TaNb2MoS8 [P-6m2]
functional: r2SCAN+rVV10
remark: doubtful: it includes the strain energy of another functional's geometry
heat of formation: -1.2 eV per atom

Ag<sub>2</sub>TiS<sub>3</sub> [#36]
functional: PET-OMat-S (machine-learned potential)
heat of formation: -0.7 eV per atom

SnSTe [#166]
functional: rVV10
heat of formation: -0.2 eV per atom

InPd<sub>4</sub>BiSb<sub>2</sub> [#8], chemically ordered, Cm
functional: PET-OMat-S (machine-learned potential)
heat of formation: -0.4 eV per atom

Cu<sub>6</sub>CoNi [#187]
functional: DFT-PBEsol
heat of formation: 0.1 eV per atom

K2Hg2STeSe [Cm]
functional: MACE-MPA-0 (machine-learned potential)
heat of formation: -0.6 eV per atom

BaNiCl<sub>6</sub> [#166]
functional: DFT (LDA)
heat of formation: -1.6 eV per atom

Ag<sub>4</sub>Sn [#12]
functional: DFT (r2SCAN)
heat of formation: 0.0 eV per atom

IrCo<sub>3</sub>Al<sub>4</sub> [#123]
functional: r2SCAN+rVV10
heat of formation: -0.7 eV per atom

Pb<sub>4</sub>GeS<sub>4</sub>Se [#160]
functional: PET-OMat-S (machine-learned potential)
heat of formation: -0.5 eV per atom

Tl<sub>2</sub>Cu<sub>2</sub>SnSe<sub>4</sub> [#12]
functional: DFT-PBEsol
heat of formation: -0.3 eV per atom

AlSb [Cmcm]
functional: DFT-PBEsol
heat of formation: 0.0 eV per atom
experiment: AlSb (F-43m): formation enthalpy -0.26 eV/atom

PtTaF<sub>6</sub> [#12]
functional: vdW-DF3-opt2
remark: doubtful: it includes the strain energy of another functional's geometry
heat of formation: -2.3 eV per atom

C6H8Br2N2Ni [P2/c]
functional: SOGGA
remark: doubtful: it includes the strain energy of another functional's geometry
heat of formation: -0.2 eV per atom

Y<sub>2</sub>Cu<sub>4</sub>Pb<sub>5</sub> [#139]
functional: PET-OMAD-S (machine-learned potential)
heat of formation: -0.1 eV per atom

Ga<sub>2</sub>Te<sub>2</sub>ClBr [#8]
functional: r2SCAN+D3(BJ)
heat of formation: -0.8 eV per atom